Simulation summary

Within hybrid DFT (HSE06), hexagonal La2O3 (P-3m1) (+1.8% shear strain between [11-20] and [1-100]) is found to have a calculated direct band gap of 5.439 eV, an energy difference ΔE with respect to the unstrained lattice of 0.744 meV atom⁻¹ and a tangential stress of 0.802 GPa. As measured, La2O3 (C-form, Ia-3) has an optical gap of 5.6 eV (film, onset of strong absorption, UV absorption edge).
ZnPb3Se2Te2 (Cmmm, orthorhombic) was studied in M06-HF (remark: doubtful: the step to a band edge, which was taken from another method's bands, may not hold here), where its calculated band gap equals 4.88 eV.
Pb2Te2Se (Cmcm, orthorhombic) was studied in DFT-PBEsol, where its theoretical density equals 8.034 g/cm^3, its average nearest-neighbour interatomic distance equals 3.012 Å, its a-axis length equals 4.410 Å, its unit-cell edge length b equals 22.85 Å, its cell parameter along the c axis equals 6.141 Å and its average nearest-neighbor distance at the 6-coordinate Pb site equals 3.122 Å.
Within MACE-MPA-0 (machine-learned potential), CrFe3Te4 (P-43m, cubic) is found to have an isotropic aggregate V_P of 2.114 km s⁻¹, a transverse acoustic velocity v_T in polycrystalline form of 1.448 km s⁻¹ and a Θ_D (elastic) of 162.1 K.
Within DFT (r2SCAN), GeCoSi (Pnma, orthorhombic) is found to have a theoretical density of 6.608 g/cm^3, an average nearest-neighbour interatomic distance of 2.334 Å, an a-axis length of 5.722 Å, a unit-cell edge length b of 4.292 Å, a cell parameter along the c axis of 6.534 Å and an average nearest-neighbor distance at the 10-coordinate Co site of 2.569 Å.
Within r2SCAN+D3(BJ), InSeF (C2/m) is found to have a ΔH_f of -1.60 eV atom⁻¹.
Within PBEsol+SOC, L12 U3Si (remark: doubtful: it includes the strain energy of another functional's geometry) is found to have a ΔH_f of -0.22 eV atom⁻¹. When U3Si (I4/mcm) is measured, the formation enthalpy is -22 kcal/mol, or -0.239 eV/atom (298 K).
Within DFT-PBEsol, ScNaV2O7 (C2, monoclinic) is found to have a mean atomic volume of 13.6 Å³/atom.